## TiTc(110)/Gd₃NbO₇(100)
r²SCAN+rVV10 with HSE06 band edges results
remark: this method failed a lab check: a barrier's change between two metals on one substrate; 4f levels left out
ΦBn: 0.303 eV
ΦBp: 3.96 eV

## 1L-HfS₂ contacted by Bi(01-12)
r²SCAN+rVV10 with HSE06 band edges results
remark: this method failed a lab check: a barrier's change between two contacts, against spectra
ΦBn: 0.264 eV
ΦBp: 1.79 eV

## Zr on AlAs(110)
r²SCAN with HSE06 band edges results
remark: this method failed a lab check: a barrier's change between two contacts on one III–V crystal; this method failed a lab check: a barrier's change between two nitrides or other such compounds on Si or Ge
ΦBn: 0.634 eV
ΦBp: 1.36 eV

## Ni₂Si(100)/Y₂SiO₅(20-1)
r²SCAN+rVV10 with HSE06 band edges results
remark: this method failed a lab check: a barrier's change between two metals on one substrate
ΦBn: 2.54 eV
ΦBp: 4.02 eV